Computed values

| crystal | space group | system | method | calculated E_gap [eV] |
|---|---|---|---|---|
| InAlPSb | P3m1 | -2.4% biaxial strain in (10-10), no Poisson relaxation | r²SCAN | 0.0 |